Calculated properties

DFT (r2SCAN) gives the ZnNi2Si2(11-20) surface (space group P-3m1, No. 164) (spin-unpolarized) a surface energy of 1.32 J/m2.